| Formula | Space group | Case | Theory | Remark | Gallium-69 hyperfine parameter along the principal axis of weakest coupling [MHz] | Intermediate-magnitude principal value of the ⁶⁹Ga hyperfine tensor [MHz] | Largest-magnitude principal value of the ⁶⁹Ga hyperfine tensor [MHz] |
|---|---|---|---|---|---|---|---|
| wurtzite GaN | P63mc | Li on Ga's site, charge 0, spin 1, about Cs symmetry, nucleus: Ga with 4 N at 1.92 to 1.94 Å, 1.94 Å from the atom with the most spin, mean of 3 alike | HSE | the isotropic part lacks core polarization | -50.4 | -52.0 | -53.0 |